Computed values

r2SCAN meta-GGA run on tungsten molybdenum silicide WMo₄Si₃ in I4/mcm finished: near-Fermi-level density of states (DOS, window half-width ≈ 0.4 eV) = 0.615 states/eV per atom
DFT (PBEsol) run on ditantalum silicide (Ta₂Si) in I4/mcm, Pt-for-Si substitution, substituted fraction x = 1/8 finished: near-Fermi-level density of states (DOS, window half-width ≈ 0.4 eV) = 0.592 states/eV per atom
DFT (PBEsol) run on MAB phase AlMo₂B₂ finished: near-Fermi-level density of states (DOS, window half-width ≈ 0.4 eV) = 0.432 states/eV per atom
HSE06 hybrid DFT run on Mo6CoPt in P4/mmm, neutral Co vacancy, 32-atom cell finished: near-Fermi-level density of states (DOS, window half-width ≈ 0.4 eV) = 0.613 states/eV per atom, spin polarization near EF = -3.74 %, total magnetic moment per cell = 6.162 Bohr magnetons, largest local magnetic moment (spin contribution) = 1.988 Bohr magnetons
MS-PBEl run on Mo₂WGe₃Si₃ in Cm finished: near-Fermi-level density of states (DOS, window half-width ≈ 0.4 eV) = 0.157 states/eV per atom
r2SCAN meta-GGA run on SrCuO2 in Cmcm, Ca substituting for Sr, 1 in 8 finished: near-Fermi-level density of states (DOS, window half-width ≈ 0.4 eV) = 0.174 states/eV per atom
DFT (PBEsol) run on ordered Mg₁.₅Zn₀.₅In in P4/mmm, neutral In vacancy, 24 atoms per supercell finished: near-Fermi-level density of states (DOS, window half-width ≈ 0.4 eV) = 0.400 states/eV per atom
r2SCAN+rVV10 run on Ni-Cu-Al compound NiCu₃Al₂ in P3m1, Si-for-Al substitution (site 3 of 4), 25% Si doping (remark: doubtful: the cells may be in different spin or electronic states, so their differences needn't come from the stated change) finished: near-Fermi-level density of states (DOS, window half-width ≈ 0.4 eV) = 0.473 states/eV per atom, total magnetic moment per cell = 0.495 Bohr magnetons